Relaxed structures from a DFT study of the reaction Zn-O-H* + GaMe3 → Zn-O-GaMe2* + CH4 (next cycle's ligand exchange; following O-H* + ZnMe2 → O-ZnMe* + CH4 and then O-ZnMe* + H2O → O-Zn(OH)* + CH4; the grafted Zn is bonded to one O and one OH of the surface) on α-cristobalite SiO2(101) with 4.9 single silanols per nm²

They can include metastable forms, forms that only their symmetry keeps from distorting, and reference structures, such as a clean host or a free molecule. Many lattices were held, and may come from another functional. Learned potentials proposed many of the starting structures, and made any amorphous part.

A slab (2 C, 1 Ga, 21 H, 65 O, 32 Si and 1 Zn atoms), relaxed in r2SCAN+rVV10 with the first 40 atoms held:
122
Lattice="12.8567 0 0 -2.0524 12.6918 0 0 0 27.5" pbc="T T F"
H 7.08 2.814 6
H 3.353 5.987 6
H -0.375 9.16 6
H 8.755 12.333 6
H 1.73 0.184 6.474
H 10.859 3.357 6.474
H 7.132 6.53 6.474
H 3.405 9.703 6.474
O 5.86 1.102 7.332
O 2.133 4.275 7.332
O 11.262 7.448 7.332
O 7.535 10.621 7.332
Si 6.589 2.542 7.355
Si 2.862 5.715 7.355
Si -0.866 8.888 7.355
Si 8.264 12.061 7.355
Si 2.254 0.294 7.843
O 9.266 0.518 7.774
Si 11.383 3.467 7.843
O 5.539 3.691 7.774
Si 7.656 6.64 7.843
O 1.812 6.864 7.774
Si 3.929 9.813 7.843
O 10.942 10.037 7.774
O 0 2.816 7.898
O 9.129 5.989 7.898
O 5.402 9.162 7.898
O 1.675 12.335 7.898
Si 5.232 0.017 8.345
O 2.383 1.84 8.29
Si 1.505 3.19 8.345
O 11.512 5.013 8.29
Si 10.634 6.363 8.345
O 7.785 8.186 8.29
Si 6.907 9.536 8.345
O 4.058 11.358 8.29
O 7.806 2.577 8.414
O 4.078 5.75 8.414
O 0.351 8.923 8.414
O 9.48 12.096 8.414
Si 9.109 1.72 8.851
O 10.407 2.678 8.866
Si 5.38 4.895 8.854
O 6.681 5.851 8.864
Si 1.65 8.063 8.853
O 2.954 9.02 8.865
Si 10.781 11.236 8.858
O -0.775 12.195 8.864
O 5.216 0.653 9.837
O 1.516 3.845 9.813
O 10.644 7.001 9.826
O 6.939 10.187 9.819
O 1.452 7.459 10.336
O 8.933 1.141 10.352
O 5.209 4.338 10.363
O 10.588 10.657 10.353
O 0.06 2.181 11.233
Si 0.831 3.608 11.249
O 5.453 8.521 11.201
Si 6.253 9.926 11.246
Si 4.526 0.441 11.281
O 9.165 5.365 11.262
Si 9.967 6.776 11.267
O 1.687 11.726 11.303
O -0.202 4.812 11.563
O 8.955 7.993 11.592
O 5.222 11.135 11.565
O 3.568 1.678 11.666
Si 9.407 1.369 11.885
Si 5.655 4.569 11.904
Si 1.915 7.703 11.87
Si 11.071 10.869 11.891
O 3.392 7.091 12.122
O -0.333 10.233 12.145
O 10.871 0.773 12.178
O 7.116 3.945 12.204
O 2.041 9.269 12.199
O -1.668 12.442 12.24
O 9.488 2.935 12.26
O 5.785 6.138 12.279
O 5.727 0.428 12.401
Si 12.433 1.137 12.386
O 1.987 3.661 12.37
Si 8.671 4.319 12.403
O 11.122 6.793 12.4
Si 4.926 7.503 12.359
O 7.39 9.961 12.392
Si 1.212 10.644 12.447
Si -0.409 5.922 12.73
Si 8.725 9.11 12.747
Si 5.026 12.269 12.688
O 8.333 0.573 12.811
Si 3.302 2.822 12.806
O 4.589 3.813 12.848
O 0.865 6.913 12.82
O 9.986 10.114 12.835
O -0.159 1.819 13.84
O 5.136 8.252 13.799
O 8.928 4.973 13.875
O 1.487 11.203 13.906
O -0.763 5.183 14.14
O 4.69 11.548 14.139
H 0.753 1.782 14.173
O 2.95 2.207 14.245
H 9.85 4.96 14.175
H 6.033 8.202 14.161
O 8.365 8.387 14.162
H 4.785 10.582 14.172
H -0.341 4.333 14.316
H 8.765 7.53 14.343
Zn 2.647 12.395 14.604
H 3.732 1.908 14.844
H 8.805 2.054 15.247
H 5.52 4.66 15.169
O 4.956 1.258 15.463
H 8.131 0.502 15.783
Ga 6.35 2.359 15.826
C 8.129 1.577 15.962
C 5.758 4.19 16.127
H 6.527 4.783 16.623
H 4.847 4.198 16.731
H 8.523 1.774 16.964

A slab (2 C, 1 Ga, 21 H, 65 O, 32 Si and 1 Zn atoms), relaxed in r2SCAN+rVV10 with the first 40 atoms held:
122
Lattice="12.8567 0 0 -2.0524 12.6918 0 0 0 27.5" pbc="T T F"
H 7.08 2.814 6
H 3.353 5.987 6
H -0.375 9.16 6
H 8.755 12.333 6
H 1.73 0.184 6.474
H 10.859 3.357 6.474
H 7.132 6.53 6.474
H 3.405 9.703 6.474
O 5.86 1.102 7.332
O 2.133 4.275 7.332
O 11.262 7.448 7.332
O 7.535 10.621 7.332
Si 6.589 2.542 7.355
Si 2.862 5.715 7.355
Si -0.866 8.888 7.355
Si 8.264 12.061 7.355
Si 2.254 0.294 7.843
O 9.266 0.518 7.774
Si 11.383 3.467 7.843
O 5.539 3.691 7.774
Si 7.656 6.64 7.843
O 1.812 6.864 7.774
Si 3.929 9.813 7.843
O 10.942 10.037 7.774
O 0 2.816 7.898
O 9.129 5.989 7.898
O 5.402 9.162 7.898
O 1.675 12.335 7.898
Si 5.232 0.017 8.345
O 2.383 1.84 8.29
Si 1.505 3.19 8.345
O 11.512 5.013 8.29
Si 10.634 6.363 8.345
O 7.785 8.186 8.29
Si 6.907 9.536 8.345
O 4.058 11.358 8.29
O 7.806 2.577 8.414
O 4.078 5.75 8.414
O 0.351 8.923 8.414
O 9.48 12.096 8.414
Si 9.11 1.722 8.847
O 10.41 2.678 8.866
Si 5.38 4.894 8.852
O 6.681 5.85 8.865
Si 1.65 8.063 8.856
O 2.952 9.022 8.865
Si 10.773 11.236 8.851
O -0.774 12.186 8.868
O 5.238 0.624 9.847
O 1.542 3.813 9.834
O 10.677 7.014 9.817
O 6.917 10.189 9.825
O 8.936 1.148 10.346
O 1.47 7.462 10.344
O 10.501 10.657 10.331
O 5.208 4.319 10.351
O 9.25 5.306 11.197
O 5.49 8.496 11.221
Si 4.584 0.387 11.303
O 0.152 2.097 11.252
Si 0.902 3.535 11.286
Si 10.019 6.731 11.256
Si 6.283 9.904 11.276
O 1.744 11.671 11.328
O -0.144 4.718 11.631
O 8.977 7.911 11.605
O 3.61 1.615 11.681
O 5.258 11.089 11.687
Si 11.064 10.792 11.843
Si 9.455 1.358 11.865
Si 5.714 4.535 11.876
Si 1.953 7.667 11.879
O -0.335 10.118 11.908
O 10.913 0.717 12.102
O 7.184 3.909 12.106
O 3.435 7.062 12.113
O 9.573 2.915 12.266
O 5.84 6.1 12.254
O 2.058 9.228 12.256
O -1.635 12.347 12.264
O 5.768 0.39 12.425
Si 12.469 1.05 12.373
O 2.054 3.567 12.42
Si 8.73 4.29 12.354
O 11.18 6.742 12.38
Si 4.973 7.459 12.364
O 7.454 9.916 12.39
Si 1.15 10.567 12.381
O 8.389 0.585 12.806
Si 3.407 2.766 12.817
O 4.672 3.772 12.842
Si -0.363 5.872 12.751
O 0.92 6.852 12.825
Si 8.762 9.034 12.753
O 10.042 10.016 12.836
Si 5.078 12.282 12.753
O -0.189 1.714 13.849
O 8.946 5.007 13.804
O 5.191 8.158 13.823
O 1.129 11.113 13.876
H 0.696 1.65 14.232
H 9.84 4.934 14.171
O -0.733 5.188 14.184
H 6.093 8.099 14.171
O 8.4 8.311 14.168
O 3.153 2.122 14.277
H 8.736 7.416 14.3
O 4.856 11.684 14.278
H -0.302 4.354 14.401
H 5.057 10.751 14.431
Zn 2.056 12.322 14.754
H 3.928 1.922 14.885
H 7.541 2.458 14.873
H 8.907 1.51 15.504
O 4.942 0.873 15.673
C 7.909 1.89 15.73
Ga 6.667 0.453 16.17
H 7.989 2.575 16.579
H 4.002 10.863 17.151
H 5.725 11.196 17.421
C 4.727 11.64 17.411
H 4.499 11.971 18.428

A slab (2 C, 1 Ga, 21 H, 65 O, 32 Si and 1 Zn atoms), relaxed in r2SCAN+rVV10 with the first 40 atoms held:
122
Lattice="12.8567 0 0 -2.0524 12.6918 0 0 0 27.5" pbc="T T F"
H 7.08 2.814 6
H 3.353 5.987 6
H -0.375 9.16 6
H 8.755 12.333 6
H 1.73 0.184 6.474
H 10.859 3.357 6.474
H 7.132 6.53 6.474
H 3.405 9.703 6.474
O 5.86 1.102 7.332
O 2.133 4.275 7.332
O 11.262 7.448 7.332
O 7.535 10.621 7.332
Si 6.589 2.542 7.355
Si 2.862 5.715 7.355
Si -0.866 8.888 7.355
Si 8.264 12.061 7.355
Si 2.254 0.294 7.843
O 9.266 0.518 7.774
Si 11.383 3.467 7.843
O 5.539 3.691 7.774
Si 7.656 6.64 7.843
O 1.812 6.864 7.774
Si 3.929 9.813 7.843
O 10.942 10.037 7.774
O 0 2.816 7.898
O 9.129 5.989 7.898
O 5.402 9.162 7.898
O 1.675 12.335 7.898
Si 5.232 0.017 8.345
O 2.383 1.84 8.29
Si 1.505 3.19 8.345
O 11.512 5.013 8.29
Si 10.634 6.363 8.345
O 7.785 8.186 8.29
Si 6.907 9.536 8.345
O 4.058 11.358 8.29
O 7.806 2.577 8.414
O 4.078 5.75 8.414
O 0.351 8.923 8.414
O 9.48 12.096 8.414
Si 9.109 1.72 8.851
O 10.407 2.678 8.867
Si 5.38 4.895 8.855
O 6.681 5.851 8.864
Si 1.65 8.063 8.853
O 2.953 9.021 8.865
Si 10.781 11.236 8.856
O -0.775 12.195 8.865
O 5.215 0.652 9.837
O 1.514 3.846 9.814
O 10.645 7.004 9.825
O 6.934 10.189 9.819
O 1.457 7.456 10.335
O 10.586 10.654 10.349
O 8.936 1.134 10.35
O 5.212 4.337 10.364
O 0.053 2.192 11.24
O 5.444 8.536 11.212
Si 6.25 9.937 11.249
Si 4.527 0.452 11.284
Si 0.83 3.616 11.251
O 9.162 5.377 11.26
Si 9.966 6.786 11.267
O 1.687 11.739 11.32
O -0.199 4.824 11.565
O 8.959 8.006 11.59
O 5.227 11.152 11.576
O 3.568 1.692 11.657
Si 9.411 1.372 11.881
Si 5.659 4.573 11.905
Si 1.921 7.707 11.869
Si 11.073 10.872 11.883
O 3.394 7.092 12.131
O -0.333 10.23 12.135
O 10.872 0.773 12.183
O 9.497 2.941 12.237
O 7.12 3.948 12.203
O 2.048 9.274 12.188
O -1.662 12.446 12.224
O 5.793 6.144 12.268
O 5.727 0.448 12.402
Si 12.436 1.137 12.386
O 1.986 3.669 12.372
Si 8.676 4.321 12.395
O 11.12 6.801 12.402
Si 4.93 7.506 12.364
O 7.391 9.97 12.393
Si 1.21 10.641 12.447
Si -0.408 5.935 12.73
Si 8.728 9.123 12.745
Si 5.021 12.287 12.696
O 8.332 0.593 12.819
Si 3.305 2.832 12.802
O 4.589 3.824 12.849
O 0.866 6.925 12.822
O 9.989 10.125 12.834
O -0.152 1.801 13.847
O 5.145 8.239 13.811
O 8.942 4.959 13.872
O 1.467 11.175 13.92
O -0.76 5.201 14.143
O 4.678 11.575 14.149
H 0.766 1.778 14.166
O 2.954 2.21 14.239
H 9.867 4.949 14.164
H 6.044 8.182 14.168
O 8.367 8.405 14.163
H 4.819 10.616 14.204
H -0.311 4.37 14.341
H 8.821 7.584 14.381
Zn 2.602 12.362 14.65
H 3.732 1.902 14.839
H 6.59 4.704 15.261
H 8.619 1.23 15.362
O 4.921 1.23 15.49
H 4.888 4.331 15.632
Ga 6.359 2.263 15.891
C 5.921 4.16 15.934
C 8.016 1.312 16.271
H 7.81 0.301 16.627
H 6.072 4.559 16.941
H 8.606 1.846 17.018

A slab (2 C, 1 Ga, 21 H, 65 O, 32 Si and 1 Zn atoms), relaxed in r2SCAN+rVV10 with the first 40 atoms held:
122
Lattice="12.8567 0 0 -2.0524 12.6918 0 0 0 27.5" pbc="T T F"
H 7.08 2.814 6
H 3.353 5.987 6
H -0.375 9.16 6
H 8.755 12.333 6
H 1.73 0.184 6.474
H 10.859 3.357 6.474
H 7.132 6.53 6.474
H 3.405 9.703 6.474
O 5.86 1.102 7.332
O 2.133 4.275 7.332
O 11.262 7.448 7.332
O 7.535 10.621 7.332
Si 6.589 2.542 7.355
Si 2.862 5.715 7.355
Si -0.866 8.888 7.355
Si 8.264 12.061 7.355
Si 2.254 0.294 7.843
O 9.266 0.518 7.774
Si 11.383 3.467 7.843
O 5.539 3.691 7.774
Si 7.656 6.64 7.843
O 1.812 6.864 7.774
Si 3.929 9.813 7.843
O 10.942 10.037 7.774
O 0 2.816 7.898
O 9.129 5.989 7.898
O 5.402 9.162 7.898
O 1.675 12.335 7.898
Si 5.232 0.017 8.345
O 2.383 1.84 8.29
Si 1.505 3.19 8.345
O 11.512 5.013 8.29
Si 10.634 6.363 8.345
O 7.785 8.186 8.29
Si 6.907 9.536 8.345
O 4.058 11.358 8.29
O 7.806 2.577 8.414
O 4.078 5.75 8.414
O 0.351 8.923 8.414
O 9.48 12.096 8.414
Si 9.109 1.72 8.851
O 10.407 2.678 8.867
Si 5.38 4.895 8.855
O 6.681 5.851 8.864
Si 1.65 8.064 8.852
O 2.954 9.02 8.865
Si 10.781 11.237 8.856
O -0.775 12.195 8.865
O 5.216 0.654 9.836
O 1.513 3.845 9.813
O 10.643 7.001 9.827
O 6.938 10.187 9.819
O 1.454 7.459 10.336
O 8.934 1.138 10.351
O 5.21 4.339 10.365
O 10.585 10.656 10.35
O 0.055 2.187 11.239
Si 0.828 3.612 11.25
O 5.45 8.523 11.203
Si 6.249 9.928 11.245
Si 4.522 0.443 11.279
O 9.163 5.368 11.263
Si 9.965 6.78 11.268
O 1.683 11.729 11.303
O -0.203 4.817 11.565
O 8.954 7.997 11.594
O 5.219 11.138 11.564
O 3.564 1.68 11.662
Si 9.406 1.369 11.885
Si 5.654 4.57 11.907
Si 1.916 7.706 11.87
Si 11.069 10.87 11.886
O 3.391 7.093 12.127
O -0.336 10.23 12.139
O 10.869 0.771 12.182
O 7.116 3.946 12.208
O 2.042 9.273 12.196
O -1.667 12.443 12.233
O 9.489 2.935 12.255
O 5.785 6.139 12.28
O 5.722 0.431 12.401
Si 12.431 1.136 12.388
O 1.986 3.668 12.369
Si 8.672 4.319 12.402
O 11.119 6.796 12.402
Si 4.926 7.504 12.361
O 7.387 9.964 12.392
Si 1.207 10.644 12.444
Si -0.409 5.928 12.73
Si 8.723 9.117 12.746
Si 5.021 12.271 12.687
O 8.328 0.577 12.811
Si 3.299 2.824 12.803
O 4.589 3.81 12.849
O 0.864 6.919 12.82
O 9.985 10.119 12.834
O -0.159 1.808 13.845
O 5.139 8.253 13.801
O 8.934 4.968 13.875
O 1.474 11.201 13.905
O -0.76 5.193 14.143
O 4.68 11.552 14.138
H 0.756 1.778 14.171
O 2.944 2.207 14.241
H 9.858 4.958 14.171
H 6.037 8.201 14.162
O 8.361 8.401 14.165
H 4.786 10.588 14.178
H -0.326 4.352 14.33
H 8.797 7.568 14.375
Zn 2.632 12.394 14.601
H 3.728 1.904 14.838
H 8.824 2.118 15.295
H 6.364 4.88 15.279
O 4.947 1.26 15.452
H 8.132 0.545 15.744
H 4.71 4.359 15.688
Ga 6.337 2.389 15.75
C 5.765 4.242 15.936
C 8.113 1.614 15.955
H 8.451 1.777 16.983
H 5.928 4.581 16.963
